DFT results

compound; case; functional; a-axis lattice constant [Å]; average distance from the impurity site to the 12 nearest atoms [Å]; ΔV_atom/V_atom [%]
vacancy-ordered double perovskite Br6Rb2Sn; Cs_Rb defect, on 1 of 8 sublattice sites; r2SCAN; 10.79; 3.845; 0.905